Simulation summary

Formula, Case, Method, Remark, (-/0) CTL below the CBM [eV], (2-/-) CTL below the CBM [eV], (-/0) CTL above the VBM [eV], (2-/-) CTL above the VBM [eV]
O interstitial in low-density amorphous InGaZnO4 (5.53 g/cm³), "at a site where it rests at charge 0 as a peroxide ion, with O bonded to Ga at 1.86 Å, and O bonded to Zn at 2.12 Å, Zn at 2.14 Å, In at 2.22 Å", HSE, "a learned potential made the glass; not checked against measurements, and a related check on crystals missed; a single hole may be bound too weakly; one site in one model", -0.01, 1.34, 2.62, 1.27